When InOCl on BiTeI is calculated with HSE06 with r²SCAN's spin-orbit shift, the calculated Eg(BiTeI) is 1.17 eV and the calculated Eg(InOCl) is 4.25 eV.
When In2Se3-tet on PbI2 is calculated with HSE06 with r²SCAN's spin-orbit shift, the calculated Eg(PbI2) is 2.54 eV and the calculated Eg(In2Se3-tet) is 1.50 eV.
We ran HSE06 with r²SCAN's spin-orbit shift on an antimonene/In2Se3-tet van der Waals heterostructure and found that its calculated Eg(In2Se3-tet) is 1.50 eV and its calculated Eg(antimonene) is 1.47 eV.
We ran HSE06 with r²SCAN's spin-orbit shift on a BN/Bi2Se3 van der Waals heterostructure and found that its calculated Eg(Bi2Se3) is 0.915 eV and its calculated Eg(BN) is 5.65 eV.